PtPdGeSi (Pmn21), (100) surface, 7.2 Å film | LDA (remark: doubtful: it includes the strain energy of another functional's geometry) | surface formation energy 1.55 J/m²
FeB-type HfSi (Pnma), (100) surface, 13.7 Å film | rVV10 | E_vac − EF 3.21 eV
(110) monoclinic intermetallic WMo6 surface (C2/m), 8.7 Å film | revPBE | calculated Eg 0.00 eV
hexagonal WN (tungsten mononitride) (P63mc), (10-10)-oriented surface, 5.0 Å film | PBEsol | mean nearest-neighbour (NN) spacing 1.913 angstrom | separation of the film's two opposite outermost atomic planes 3.453 angstrom | closest atom–atom distance 1.913 angstrom
HfNi2Si2 (I4/mmm), (100) surface, 5.6 Å film | PBE | calculated Eg 0.00 eV
monoclinic KO3Cl (P21/m), neutral oxygen vacancy (VO) (2-fold site), 40-atom cell, from the pure elements | r2SCAN (remark: doubtful: it includes the strain energy of another functional's geometry) | energy of formation 1.10 eV
tetragonal Zn2HfO4 (zinc hafnium oxide) (I41/amd), substitutional nitrogen on the oxygen site (NO), 1 in 16 | PBEsol | maximum site-projected spin moment 0.344 μB
orthorhombic GaAl2P3 (gallium aluminum phosphide) (Imm2), (010)-oriented surface, 5.8 Å film | PW91 | calculated Eg 0.64 eV